Simulation summary

| compound | system | functional | remark | result |
|---|---|---|---|---|
| bare Cu(111) | reaction Mo(MeCp)(CO)2(NO) → O* + C8H7MoNO2* (Mo(MeCp)(CO)2(NO) = dicarbonyl(methylcyclopentadienyl)(nitrosyl)molybdenum), 0.88 nm² cell | rev-vdW-DF2//r2SCAN+rVV10 | r2SCAN+rVV10 missed its lab check on barriers | activation barrier from the adsorbed state 0.85 eV; apparent barrier (transition state vs. separated reactants) 0.11 eV |
| β-Si3N4(0001) with 6.0 OH and 6.0 NH per nm², carrying the product of O-H* + MoO2(acac)2 → O-MoO2(acac)* + Hacac | reaction MoO2(acac)* + H2 → MoHO2* + Hacac, 1.50 nm² cell | rev-vdW-DF2//r2SCAN+rVV10 | not checked against measurements; the slab has a lower form | activation barrier from the adsorbed state 1.23 eV; apparent barrier (transition state vs. separated reactants) 1.18 eV; energy of the adsorbed products relative to the separated reactants 0.88 eV; ΔE_rxn (separated reactants → separated products) 1.70 eV; desorption energy of the gaseous by-product 0.82 eV |
| bare Co(0001) | reaction SiMe2(NMe2)2 → C6H17N2Si* + H* (by C-H scission; SiMe2(NMe2)2 = bis(dimethylamino)dimethylsilane), 0.84 nm² cell | rev-vdW-DF2//r2SCAN+rVV10 | r2SCAN+rVV10 missed its lab check on barriers; crowded by its periodic images | activation barrier from the adsorbed state 0.58 eV; apparent barrier (transition state vs. separated reactants) -0.52 eV |
| otherwise Cl-saturated Si(001)(2×1) | reaction C2H4(g) → C2H4* (addition to dangling bonds; one C atom bonds to each site) at the two atoms of one dimer (bare Ge and bare Ge), 2.36 nm² cell | r2SCAN+rVV10 | this method missed its lab check on barriers | activation energy from the adsorbed state 0.27 eV; apparent activation energy (TS relative to the separated reactants) -0.73 eV; backward reaction barrier 1.04 eV |